Computed values

Task: estimate the r²SCAN result for an O atom (bonded to 3 In and 1 Ga at 2.08 to 2.41 Å) in amorphous In-Ga-Zn oxide (In:Ga:Zn = 3:1:1) (defect-free, quenched sample 7) (remark: such values missed their lab check; a learned potential made the glass).
Answer: nuclear quadrupole coupling constant C_Q of ¹⁷O 0.93 MHz and ηQ 0.71

Task: estimate the HSE06 result for an O dangling bond (backed by one Si) with added OH near the interface of SiO2 on the polar faces of 4H-SiC (3.3 Å from interface 1 on the amorphous SiO2 side, Si-face (0001) 4H-SiC/SiO2 interface) (remark: one site in one model).
Answer: net spin magnetic moment in charge state 0 0.00 μ_B

Task: estimate the ωB97X-D3(BJ) result for the transition state for gas-phase ligand exchange between WCl6 and GeH4 to give WHCl5 and GeH3Cl (S = 0 pathway).
Answer: bond-breaking W···Cl distance 2.51 Å, Mayer bond order of the breaking W–Cl bond 0.76, bond-breaking Ge···H distance 1.68 Å, Mayer bond order of the breaking Ge–H bond 0.38, W-H distance (forming bond) 1.76 Å and W–H Mayer bond order (forming bond) 0.47

Q: What does r2SCAN on r2SCAN+rVV10 geometries give for a vacuum-separated ZrO2 (111) slab containing 6 cation planes and constructed from the non-centrosymmetric orthorhombic structure (space group Pca2_1) (P ∥ c, 1 × (OH⁻ at +P, H⁺ at −P), 2 Gd_Zr + 1 V_O per 46 Å² cell, dopants in the −P surface cation layer) (remark: not checked against measurements; includes a lasting rearrangement of the host)?
A: The energy of solution of bixbyite Gd2O3 with formation of monoclinic ZrO2 is -0.465 eV per Gd.

Task: estimate the LAK ΔSCF on r2SCAN geometries result for a Ti atom (bonded to 4 N at 1.94 to 2.14 Å and 1 O at 2.23 Å; 2.8 Å from the defect's centre; in the electrode's outer plane) at Al on N's site (2.0 Å into the amorphous SiO2 from the electrode's outer plane) in a stack of TiN(001)/a-SiO2/TiN(001) (+1.7 O/nm²) (remark: atoms' shifts narrowly missed their lab check; one small model of the interface; atoms move off their sites).
Answer: Ti 2p3/2 XPS peak position in binding energy (EF = 0, calibrated to one measured peak) 454.99 eV and Ti 2p core-electron binding energy (CEBE) minus its mean inside the electrode without the defect 0.02 eV

Q: What does optB86b-vdW give for monolayer GaSe-type InTe on a polar monolayer of α-In2Se3-type Ga2Se3 (√3×√3 on 2×2 cells, rotated by 30°, the polar layer strained to fit, the polar layer's dipole towards GaSe-type InTe, which lies on its fourfold side) (remark: not checked against measurements)?
A: The VBM relative to the vacuum level above is -4.865 eV and the conduction band edge with respect to the vacuum level above the slab is -4.162 eV.

Q: What does DD-PBE0 on HSE06 geometries give for a K(Al) center in wurtzite aluminum nitride (P63mc) (charge -1, spin 1/2, about Cs symmetry, nucleus: Al with 4 N at 1.87 to 1.90 Å, 4.48 Å from the atom with the most spin, mean of 2 alike) (remark: the sign means little, as η is near 1)?
A: The e²qQ/h of ²⁷Al is -2.80 MHz.

Task: estimate the harmonic transition-state theory on r2SCAN+rVV10//rev-vdW-DF2 result for the reaction ScCp2Cl* → Sc(cyclo[CCHCHCHCH])CpCl* + H* on Al/Sc-terminated Al3Sc(111) precovered with 5.4 C2H5 per nm² (2.03 nm² cell) (remark: the same calculation in rev-vdW-DF2 missed its lab check on clean surfaces' barriers; the barrier may be too high, as the path starts above the reactants' lowest state; may be too fast, as any rise to the separated fragments isn't counted).
Answer: log10 of the forward rate constant in s⁻¹ at 200 °C -7.8, log10 of the forward rate constant in s⁻¹ at 300 °C -4.2, log10 of the forward rate constant in s⁻¹ at 400 °C -1.7 and decadic logarithm of the reactive sticking coefficient at 300 °C in the absence of blocking by the layer -15.8

Task: estimate the r2SCAN with HSE06 band edges result for interstitial N in MgZnO2 (Pmc21) (an ordered alloy) (remark: a lower state may be missing).
Answer: ZPL energy for hole capture by the 0 charge state 2.36 eV, structural relaxation energy after a defect of charge 0 captures a hole 0.96 eV, ⟨ħω⟩ (h⁺ capture, initial q = 0) 83 meV, lower bound on the Huang–Rhys factor S for hole capture in charge state 0 11.5, classical hole capture barrier (q = 0) 0.51 eV and emission linewidth at room temperature for hole capture by the 0 charge state 0.69 eV

Task: estimate the r²SCAN result for an O atom (bonded to 3 In and 1 Ga; 3.17 Å from the defect) at an O vacancy with one H 2.3 Å away (charge -1; as H on metal; the missing O was bonded to 4 In; the metals nearest to the vacant site are Ga at 1.6 Å, In at 2.2 Å, In at 2.3 Å, In at 2.6 Å and In at 3.7 Å) in amorphous In-Ga mixed oxide with a molar In-to-Ga ratio of 3:1 (remark: not checked against measurements; a learned potential made the glass; it may ionize in a larger cell; metals trap two of the electrons, and in HSE06 such forms are almost never as stable as charge +1; without the cell's charged background, about 0.2 eV higher per unit of positive charge; with the core hole its sign may differ).
Answer: initial-state ΔBE(O 1s) vs. the O mean in the defect-free film 0.21 eV and ΔEB(O 1s, initial state) with respect to the same site in the defect-free cell -0.23 eV

Q: What does HSE06 give for t-HfO2:K (P42/nmc) with 6.25% K on the cation sublattice and 4.69% charge-compensating V_O on the O sublattice (cell and ions relaxed to zero stress, single Hf30K2O61 SQS cell) (remark: not checked against measurements; the tetragonal cell is distorted, and is tetragonal only on average)?
A: The shortest pseudocubic lattice parameter is 5.110 Å, the intermediate pseudocubic lattice parameter is 5.113 Å and the length of the longest pseudocubic cell edge is 5.155 Å.

Task: estimate the HSE06 (partly with r2SCAN force constants) + T-matrix and Boltzmann transport result for a Br(O) center in ZnInGaO4 (indium gallium zinc oxide) (R3m) (ordered model, O site with 1 Ga and 3 Zn neighbors, q = +1, defect density 1e20 cm⁻³, without phonon-carrier scattering) (remark: the same calculation in r2SCAN missed its lab check on dopants that give free carriers; the defect's scattering is probably a little low; the real, disordered material conducts heat much less well).
Answer: mean phonon-defect scattering rate τ⁻¹ at 0.5 THz from the force-constant perturbation VK alone 0.0052 ns⁻¹, mean phonon-defect scattering rate τ⁻¹ at 1 THz from the force-constant perturbation VK alone 0.12 ns⁻¹, mean phonon-defect scattering rate τ⁻¹ at 1.5 THz from the force-constant perturbation VK alone 1.3 ns⁻¹, mean phonon-defect scattering rate τ⁻¹ at 2 THz from the force-constant perturbation VK alone 13 ns⁻¹, mean phonon-defect scattering rate τ⁻¹ at 3 THz from the force-constant perturbation VK alone 57 ns⁻¹ and mean phonon-defect scattering rate τ⁻¹ at 4 THz from the force-constant perturbation VK alone 64 ns⁻¹

Q: What does optB88-vdW on rev-vdW-DF2 geometries give for an ordered monolayer of the amine C10H6F17N (R-NH2 → RNH2*, R = 1H,1H,2H,2H-perfluorodecyl) on bare (110) surface of RuAl (2.66 molecules/nm², 1 per cell) (remark: not checked against measurements; r2SCAN+rVV10's magnetism here may be an artefact)?
A: The reaction energy per molecule relative to the uncoated surface and gas-phase molecules (negative = favorable) is -2.21 eV.

Q: What does r2SCAN+rVV10 give for the removal of one surface atom as NO(g) on initially bare ZrN(100), after replacing 7.2 N per nm² by O (0.84 nm² cell) (remark: not checked against measurements; an upper bound)?
A: The lowest-energy removal cost among the sites examined, any ligands taken off the surface is 9.59 eV.

Q: What does r²SCAN give for an O atom (bonded to 2 W at 2.08 to 2.23 Å, 1 Hf at 2.17 Å and 1 La at 2.79 Å; bonded to the added La; 1.7 Å into the monoclinic HfO2(010) from the electrode's outer plane) at La on Hf's site (2.7 Å into the monoclinic HfO2(010) from the electrode's outer plane) in a stack of metal-insulator-metal stack (monoclinic HfO2(010), W(110) electrodes, O excess of 5.6 atoms/nm²) (remark: one small model of the interface; includes a wider rearrangement of the stack; atoms move off their sites)?
A: The ground-state net Bader charge on the oxygen atom is -1.29 e and the number of screening electrons drawn onto the core-hole atom in states within roughly 1 eV of the Fermi energy is -0.03.

Task: estimate the HSE06 result for the F(O)–Mg(Ti) complex in tetragonal strontium titanate (I4/mcm) (charge 0, spin 1/2, on the O site with 4 Sr and 2 Ti at a mean 2.49 Å, about C1 symmetry, nucleus: O with 2 Ti at 1.92 to 2.07 Å and 2 Sr at 2.62 to 2.72 Å, 2.57 Å from the atom with the most spin) (remark: this charge is never the stable one; some of the distortion may be the host's own).
Answer: site-projected net spin of p character (PAW sphere) 0.127 electrons